Simulation summary

We ran EAM (force field) on the (001) surface of Ag4Al3 [C2/m] (13.0 Å film) and found that its surface energy σ is 1.06 J/m2. We ran TM on CdPb₂SeTe₂(110) [C2/m] (4.2 Å thick film) (remark: doubtful: it includes the strain energy of another functional's geometry) and found that its surface energy σ is 0.33 J/m2.